At the PBEsol level, BaTiO3 in the perovskite structure with 6 La and 6 Al substituting for Ba and Ti, respectively, per 8 f.u. (one special quasirandom structure, stress-free) (remark: not checked against measurements) shows an energy relative to 0.25 perovskite BaTiO3 + 0.75 perovskite LaAlO3 of 106.6 meV per formula unit. At the HSE06 on r²SCAN geometries level, an O atom (bonded to 4 Zn; 3.79 Å from the defect) at interstitial H (charge -1; as a hydroxyl; nearest metals Zn at 2.5 Å, Zn at 2.6 Å, Zn at 2.6 Å, In at 2.7 Å and In at 2.7 Å) in amorphous ternary oxide containing indium and zinc in a mole ratio of 1 to 2 (remark: such values missed their lab check; a learned potential made the glass; it may ionize in a larger cell; metals trap two of the electrons, and in HSE06 such forms are almost never as stable as charge +1; includes a lasting rearrangement of the glass; the sign means little, as η is near 1) shows a quadrupole coupling C_Q of ¹⁷O of 2.66 MHz. According to harmonic transition-state theory on r²SCAN+rVV10//rev-vdW-DF2, the surface reaction C2H2* → CHC* + H* on CsCl-type RuSi (110), Ru/Si-terminated, carrying 14.4 Si per nm² beforehand (supercell area of 0.97 nm²) (remark: the same calculation in rev-vdW-DF2 missed its lab check on clean surfaces' barriers; the barrier may be too high, as the path starts above the reactants' lowest state; the surface itself rearranges; the barrier may be too low, as DFT didn't follow the whole path) has a log10 of the reaction probability per collision from the gas (300 °C) of 0.0. According to HSE06 on r²SCAN geometries, an extra Zr atom in amorphous Si3N4 (Fermi level at mid-gap) (remark: not checked against measurements; a learned potential made the glass; no lower charge was tried; the guest binds to a flaw of the glass in some cells) has a most stable charge state of 0.00 e. At the PBEsol level, the band of the skeletal bend at N bonded to two C and two Ru (mixed with the motion of the slab's own bonds; the 3rd highest in wavenumber of 3 such; one mode per cell) at the reacting site after the step Ti(NMe2)4 → Ti(NMe2)3* + NMe2* on p(2×2)-O on Ru(0001) at a quarter monolayer in hcp hollows (1.0 nm² surface cell) (remark: not checked against measurements; the product may have lower forms) shows an infrared intensity (per cell, field normal to the surface) of 0.3 km/mol. According to PBEsol on r²SCAN geometries, one impact of a neutral 75 eV Ar atom on Si(100)-(2×1), with one Cl on each dimer atom (incident along the normal, aimed at a point 0.1 Å from the highest Si atom, on a line that passes 0.75 Å from Cl 1.9 Å above the top and 0.10 Å from Si at the top, slab at 0 K) (remark: not checked against measurements; not converged with the k-mesh; a longer run might end differently; one trajectory, not a mean) has a lasting energy change (of the relaxed slab and whatever left it, at rest, over the untouched slab and the free projectile) of 10.19 eV. According to HSE06, the (La_{Hf}–Mg_{Hf}) defect complex in ferroelectric orthorhombic HfO2 (charge 0, spin 1/2, about C1 symmetry, nucleus: O with 3 Hf at 2.05 to 2.24 Å, 2.48 Å from the atom with the most spin) (remark: the electron may be partly the host's own) has a net p spin on the atom (in its PAW sphere) of 0.102 electrons. According to r²SCAN+rVV10, an O atom (bonded to H and C, and to W of the surface) of intact adsorbed CF3COOH on clean (110) surface of tungsten (θ = 0.88 nm⁻²) has a bond length O-H of 0.97 Å, a bond length O-C of 1.45 Å, a bond length O-W (to the surface) of 2.23 Å and a height above the adsorbate-free surface's top heavy atom of 2.2 Å. At the ωB97M-V/SMD//B3LYP-D4 level, H3PO4 etching of the B–N bond of B(NH2)2–NHB(NH2)2 in water, a cluster representation of boron nitride (3 additional explicit water molecules, 1 M etchant, associative mechanism) (remark: this method missed its lab check; the change with temperature is unreliable; probably overstates the barrier, as another protonated group would leave first) shows a Gibbs energy barrier at 80 °C (largest rise from the reactants or any minimum reached first) of 49.1 kJ/mol, a log10 of the Eyring rate per bond in s⁻¹ (80 °C, 1 mol/L of etchant) of 5.6, a Gibbs energy barrier at 160 °C (largest rise from the reactants or any minimum reached first) of 53.9 kJ/mol and a log10 of the Eyring rate per bond in s⁻¹ (160 °C, 1 mol/L of etchant) of 6.5. At the rev-vdW-DF2 level, AlI on Al-terminated Ni2Al3(10-11) shows a zero-point energy change on adsorption of 0.04 eV, a net Bader charge on the adsorbate of -0.23 e, a work function change on adsorption (one adsorbate per 1.21 nm²) of 0.89 eV and a highest harmonic wavenumber of the adsorbate of 382 cm-1. At the binary-encounter-Bethe (BEB) theory on G0W0 levels//ωB97X-D3(BJ) level, gaseous Ni(C2H4)(CO)2 (name: dicarbonyl(ethylene)nickel) (remark: not checked against measurements) shows a total electron-impact ionization cross section at 70 eV of 15.3 Å², a total electron-impact ionization cross section at 100 eV of 15.7 Å², a total electron-impact ionization cross section at 200 eV of 13.8 Å², a total electron-impact ionization cross section at 500 eV of 8.93 Å² and a total electron-impact ionization cross section at 1000 eV of 5.67 Å². According to PBEsol on r²SCAN+rVV10 geometries, BaZrO3 perovskite with 2 Bi on Ba sites and 1 barium vacancy per 8 f.u. (most stable configuration found, fully relaxed, P4mm symmetry, pseudocubic a ≤ b ≤ c) (remark: not checked against measurements) has a mean Born effective charge of Ba along a of 2.81 e, a mean Born effective charge of Ba along b of 2.81 e, a mean Born effective charge of Ba along c of 2.68 e, a mean Born effective charge of Bi along a of 4.41 e, a mean Born effective charge of Bi along b of 4.41 e and a mean Born effective charge of Bi along c of 2.67 e. According to r²SCAN+rVV10//rev-vdW-DF2, the surface step SiCl3N(CH3)2* → N(CH3)2* + SiCl3* on molybdenum/silicon-terminated tetragonal MoSi2(110) (remark: not checked against measurements) has a reaction energy (each species adsorbed separately) of -0.04 eV. At the r²SCAN with HSE06 band edges level, Se on P's site in InAl3P4 (P-43m) (an ordered alloy) (remark: a further charge may be stable; this method missed its lab check) shows a highest stable charge of 1 e and a lowest stable charge of 0.00 e. At the r²SCAN+rVV10 level, one W adatom at the A step of Ag(111), the step with a square microfacet (remark: the adatom is metastable, as it's lower once it enters or rearranges the surface) shows a distance to the nearest Ag atom (at the step's foot) of 2.76 Å, a Bader charge (at the step's foot) of 0.35 e and a magnitude of its Hirshfeld spin moment (at the step's foot) of 3.80 μB. At the r²SCAN + T-matrix and Boltzmann transport level, Mn_{Ge} in Ge (1×10^20 uncharged defects per cm³, each with 3 unpaired electrons) (remark: this method missed its lab check; leaves out scattering by the defect's spin or reorientation) shows a lattice thermal conductivity at 200 K of 39.4 W/(m K), a lattice thermal conductivity at 400 K of 23.8 W/(m K) and a lattice thermal conductivity at 600 K of 17.3 W/(m K). According to harmonic transition-state theory on optB88-vdW//rev-vdW-DF2, the reaction Hf(N(CH3)2)3(NH)* → Hf(HN(CH3)2)(N(CH3)2)2N* on Hf/N-terminated HfN(100) (remark: the same calculation in rev-vdW-DF2 missed its lab check on barriers) has a log10 of the forward rate constant in s⁻¹ (200 °C) of -6.5, a log10 of the forward rate constant in s⁻¹ (300 °C) of -3.3, a log10 of the forward rate constant in s⁻¹ (400 °C) of -1.1 and a log10 of the backward rate constant in s⁻¹ (300 °C) of 5.2. At the r2SCAN level, Sb on Ta's site in amorphous Ru37Ta37N26 (mean over sites) (remark: not checked against measurements; a learned potential made the glass; some hops differ from the host atom's; some hops end in hardly any well; only 2 sites gave a value; sites were chosen for an easy hop of the host's atom) shows an activation energy of the vacancy hop relative to Ta's own (barrier difference less binding) of -1.10 eV. At the HSE06-D3(BJ)//r²SCAN+rVV10 level, the reaction In* + 3 F* + THF(g) → In vacancy + InF3(THF)(g) at a top In atom (originally bonded to 3 O and 3 F) on fluorinated bixbyite In2O3(111), with 3.4 F per nm² (1.78 nm² cell) (remark: not checked against measurements) shows an overall reaction energy per atom removed of 4.88 eV. At the vdW-DF2 level, CoCp2 adsorbed on bare Pd(111) (molecular adsorption, coverage 0.95 nm⁻²) (remark: the same calculation in r2SCAN+rVV10 missed its lab check; partly dissociated, with a bond stretched by over 18%) shows an adsorption energy (negative if bound) of -0.88 eV. According to r²SCAN+rVV10, the band of the symmetric Si-N stretch of NH bonded to two Si (mixed with the rock of CH3 bonded to Si; symmetric Si-C stretch of CH3 bonded to Si; one mode per cell) at the reacting site after the step N-H* + SiMe3Cl → N-SiMe2Cl* + CH4 on (0001) surface of β-Si3N4 bearing 6.0 NH2 and 6.0 NH per square nanometer (1.5 nm² surface cell) (remark: not checked against measurements; the product may have lower forms; less sure, as it couples to atoms that were held) has an infrared intensity (per cell, field normal to the surface) of 5.1 km/mol. At the r²SCAN with half a core hole level, an O atom (of a hydroxyl; neighbours Zn at 1.99 Å (which has 4 O), Zn at 1.99 Å (4 O), Zn at 1.99 Å (4 O); H at 1.033 Å; 1.03 Å from the defect) at interstitial H (charge +1; as a hydroxyl; nearest metals Zn at 2.4 Å, Zn at 2.4 Å, Zn at 2.5 Å, Zn at 2.5 Å and In at 3.0 Å) in amorphous In-Zn oxide (In:Zn = 1:3) (remark: such values missed their lab check; a learned potential made the glass; includes a lasting rearrangement of the glass) shows a shift of the onset of the O K-edge absorption (relative to the same atom without the defect) of 1.40 eV and a shift of the centroid of the O K-edge absorption (relative to the same atom without the defect) of 1.62 eV. At the ωB97M-V//ωB97X-D3(BJ) (ωB97X-V for some structures) level, the bimolecular oxidative-addition reaction between Ru(C6H6)(g) and HBr(g) producing RuH(C6H6)Br(g) (remark: this method missed its lab check on activation energies; spin-contaminated) shows an activation enthalpy at 298 K (from separated reactants, singlet path) of -15.7 kJ/mol. At the LAK ΔSCF on r²SCAN geometries level, an O atom (of a hydroxyl; neighbours Zn at 2.07 Å (which has 4 O), Zn at 2.10 Å (4 O), In at 2.20 Å (5 O); H at 0.982 Å; 0.98 Å from the defect) at interstitial H (charge -1; as a hydroxyl; nearest metals Zn at 2.3 Å, Zn at 2.3 Å, Zn at 2.6 Å, In at 2.6 Å and In at 2.6 Å) in amorphous In-Zn oxide (In:Zn = 1:5) (remark: a learned potential made the glass; metals trap two of the electrons, and in HSE06 such forms are almost never as stable as charge +1; without the cell's charged background, about 0.2 eV higher per unit of positive charge) shows a core-level O 1s binding-energy shift (relative to its element's mean in the defect-free film) of 2.06 eV.